First-principles data

r2SCAN+rVV10 run on CoScVS4 [C2/m] finished: maximum local magnetic moment = 2.13 Bohr magnetons, magnetization = 0.00 T, magnetic energy difference ΔE = E_other − E_FM (lowest-energy other order) = -44 meV per magnetic atom
r2SCAN+U run on SrCrF6 [C2/m, #12] (remark: the magnetic order is undecided) finished: net magnetic moment μ = 0.25 Bohr magnetons per atom
DFT (r2SCAN) run on SrTeF6 [P21/c] finished: D_calc = 4.69 g/cc, decomposition energy ΔE_d (compound minus competing phases) = 1 meV per atom, crystal binding energy relative to isolated atoms = 4.17 eV atom⁻¹
DFT (r2SCAN) run on Li2Tc2N3H [P63/mmc], (10-15) surface finished: surface formation energy = 1.22 J m⁻²